## OH-terminated α-cristobalite SiO$_2$(101) with 4.9 single Si-OH groups per nm², band of the antisymmetric deformation of CH3 bonded to N (12 modes per cell) at the reacting site after the step Zr-O-H* + Hf(NMe2)4 → Zr-O-Hf(NMe2)3* + HNMe2 (earlier: ZrCl4 binds at O-H and loses Cl as HCl, then H2O replaces the grafted group's Cl with OH, releasing HCl (three times)), cell area 1.6 nm²
rev-vdW-DF2 results
remark: not checked against measurements; the product may have lower forms
I$_{IR}$ per cell (E ⊥ surface): 44 km/mol

## cubic HfC (#225), calcium diffusion by exchange with a vacancy, Hf-site species + V_Hf pair, chemical-potential range cut off by elemental precipitation or spontaneous vacancies, stability against other compounds not imposed
DFT (r2SCAN) results
remark: this method missed its lab check; an upper bound; a lower path may be missing; diffusion in real samples may be far faster
activation energy of diffusion with equilibrium vacancies, Hf-rich: 11.89 eV
activation energy of diffusion with equilibrium vacancies, C-rich: 10.45 eV

## an adatom of Ni on free-standing monolayer WS2 (2H) under 4% biaxial tension
dielectric-dependent range-separated hybrid r2SCAN results
remark: such values missed their lab check
(+1/0) CTL above the VBM: 0.27 eV
(+1/0) CTL below the CBM: 1.64 eV
ε(+1/0) vs. vacuum: -5.90 eV

## O-deficient orthorhombic Pca2_1 Hf$_{0.5}$Zr$_{0.5}$O$_2$ with uncompensated vacancies on 1.56% of the O sites, (111) film, 0% biaxial strain, Hf$_{16}$Zr$_{16}$O$_{63}$ SQS cell, homogeneous polarization switching with polar and spacer layers interchanged
DFT (r2SCAN) results
remark: the same calculation in r2SCAN+rVV10 missed its lab check; real films switch at far lower fields
ideal coercive field from the steepest point of the switching energy profile, forward: 13.9 MV/cm
homogeneous-switching coercive field from the path's steepest slope, backward: 11.7 MV/cm